Simulation summary

According to DFT (LDA), the (11-20) surface plane of rhombohedral PtNi₂Si₄ (No. 166) (film 9.2 angstroms in thickness) has an electron work function of 5.0 eV.
According to DFT (r2SCAN), a neutral scandium-on-magnesium antisite defect in tetragonal MgSc₂Al₉ (No. 123) (calculated in a cell of 48 atoms) has an electronic density of states near the Fermi level (within about 0.4 eV) of 0.341 states/eV per atom.
According to HSE12s, the (0001) surface of Ca2Ag6Zn (P-3m1) (12.1 Å film) (remark: doubtful) has an electronic density of states near the Fermi level (within about 0.2 eV) of 0.245 states/eV per atom.
According to DFT (LDA), the (010) surface of WTi3O8 (Immm) (9.8 Å film) has a net magnetization of 0.1 μB per atom.
According to r2SCAN-L, Cu substituting for Ni (site 3 of 4) in RuNi (P3m1) (25% Cu) has an electronic density of states near the Fermi level (within about 0.4 eV) of 1.193 states/eV per atom.
According to WC, monoclinic KAsF₆ (No. 12) has a computed minimum direct band gap of 5.938 eV.
At the DFT (r2SCAN) level, a slab cut parallel to the (100) plane of SrRhZn (about 9 Å thick, orientation given in the ordered crystal's axes, with copper in place of the outermost rhodium) shows an electron work function of 3.0 eV.
According to hybrid DFT (HSE06), the (111) surface of vacancy-ordered double perovskite Rb2HfCl6 (Fm-3m) (17.5 Å film) has a VBM depth below vacuum of 7.9 eV.